* K<sub>2</sub>PbBr<sub>4</sub> (C2/m, monoclinic): PET-MAD-S 1.6 (machine-learned potential) softest optical mode frequency at q = 0 (negative if unstable) 43.07 cm-1
* palmierite-type Ba<sub>3</sub>Nb<sub>2</sub>O<sub>8</sub>, (10-10) in-plane biaxial strain of -2%: SevenNet-0 (machine-learned potential) E<sub>strain</sub> 5.884 meV atom⁻¹, average in-plane stress (tensile positive) -2.635 GPa
* Hf<sub>2</sub>Bi (I4/mmm, tetragonal): HSE06 near-Fermi-level density of states (DOS, window half-width ≈ 0.2 eV) 0.645 states/eV per atom
* Nb6ReAl (Pm-3): PBEsol isotropic Poisson ratio (VRH) 0.326, aggregate compressional wave velocity V<sub>P</sub> 5.708 km/s, polycrystalline transverse sound velocity 2.899 km/s, Θ<sub>D</sub> (elastic) 377.0 K
* Hf<sub>3</sub>ZrGe<sub>4</sub>Sb<sub>4</sub> (I4mm, tetragonal): PBEsol aggregate compressional wave velocity V<sub>P</sub> 4.766 km/s, polycrystalline transverse sound velocity 2.890 km/s, Θ<sub>D</sub> (elastic) 348.6 K
* KNa<sub>2</sub>MgH<sub>5</sub> (Immm, orthorhombic): r²SCAN+D4 softest optical mode frequency at q = 0 (negative if unstable) 111.8 cm-1, direction-averaged optical dielectric constant 2.961, direction-averaged n(0) 1.721
* CoPS (Pmn2<sub>1</sub>, orthorhombic), uniaxial [100] strain of +2%, laterally clamped: PET-OMat-S (machine-learned potential) (remark: without LO-TO splitting) highest-frequency Γ mode without LO–TO splitting 435 cm-1
* LaYAgZn (P4mm, tetragonal): PBEsol V/N 24 Å3/atom
* CaZnLaAg (P4mm, tetragonal): PET-OMat-S (machine-learned potential) G<sub>Hill</sub> 19.68 GPa, VRH Young's modulus 50.11 GPa, C11 54.05 GPa, C12 28.60 GPa, C13 26.37 GPa, C33 60.40 GPa
* MgCdZn<sub>4</sub>S<sub>6</sub> (P3m1, trigonal): PBEsol calculated E<sub>gap</sub> 1.7 eV
* Mg4ZnO5 (Immm), at 6 GPa: B3LYP calculated E<sub>gap</sub> 5.8 eV
* Li<sub>3</sub>Ag<sub>2</sub>AuAt<sub>6</sub> (P31m, trigonal): PBEsol m<sub>e</sub>* 0.10 m_0
* Zr<sub>2</sub>Pt<sub>2</sub>GaSb (I-42d, tetragonal), +0.8% uniaxial deformation along [110]: PBEsol (remark: without LO-TO splitting) highest-frequency Γ mode without LO–TO splitting 234 cm-1
* CoNi<sub>8</sub> (I4/mmm, tetragonal): vdW-DF2 net spin moment 0.7 μB per atom
* CuAl3Sb2Te2 (P-4m2): WC calculated E<sub>gap</sub> 0.8 eV
* Co<sub>3</sub>Al<sub>2</sub>Ge<sub>2</sub> (Immm, orthorhombic): HSE06 near-Fermi-level density of states (DOS, window half-width ≈ 0.2 eV) 0.270 states/eV per atom